Calculated properties

the aqueous equilibrium [Al(H2O)6]³⁺ + Br⁻ ⇌ [AlBr(H2O)5]²⁺ + H2O | ωB97M-V/SMD//B3LYP-D4 with no outer waters (remark: this method missed its lab check; the method's mean absolute error on like measurements is 8.1 log units) | log10 of the binding constant at 25 °C 2.1 | standard Gibbs energy of reaction at 25 °C -12.2 kJ/mol